Computed values

crystal & space group & case & functional & remark & result & expt. \\
\hline
tetragonal Au$_4$GaSnSb$_2$ & I4/mmm & (100)-oriented surface, 11.2 Å thick & GGA-PBEsol & - & D(E) averaged from about 0.2 eV below to about 0.2 eV above E$_F$ 0.478 states/eV per atom & - \\
cubic LaScAgGa & F$\bar{4}$3m & (110)-oriented surface, 7.6 Å thick & r2SCAN+SOC & - & D(E) averaged from about 0.2 eV below to about 0.2 eV above E$_F$ 0.898 states/eV per atom & - \\
tetragonal Li$_2$InGaS$_4$ & I$\bar{4}$ & Sn-for-In substitution (SnIn), 1 out of 4 & HSE & doubtful: the run may have ended in a false, metastable or unconverged electronic or spin state & calculated widest band gap in the vicinity of the Fermi level 2.053 eV; calculated highest occupied to lowest unoccupied eigenvalue gap 0.000 eV; total spin moment m$_s$ of the cell 0.500 μB; max. atomic spin moment m$_s$ 0.099 μB & - \\
tetragonal Cs$_2$NiBr$_5$ & I4mm & (100)-oriented surface, 7.5 Å thick & PBEsol+DMFT & - & largest long-lived d-shell local moment in the paramagnetic state 1.088 μB; largest instantaneous d-shell moment m$_{inst}$ 1.426 μB & - \\
Co2PtNiCu4 & P3m1 & (11-20) surface, 6.4 Å film & HISS & - & magnetic moment per atom 0.67 μB per atom & - \\
tetragonal Sr$_2$PtNSb & P4/mmm & Y-for-Sr substitution (YSr), 1 out of 12 & r²SCAN & - & D(E) averaged from about 0.4 eV below to about 0.4 eV above E$_F$ 0.298 states/eV per atom & - \\
Au3Cu & R-3m & (11-20) surface, 4.3 Å film & HSE & - & calculated electronic band gap 0.00 eV & bulk Au3Cu (ordered L1_2, Pm-3m): band gap 0 eV (metallic, no gap) \\
trigonal Ga$_3$N$_2$P & P3m1 & (11$\bar{2}$0)-oriented surface, 6.8 Å thick & HSE12 & - & EA 3.74 eV & - \\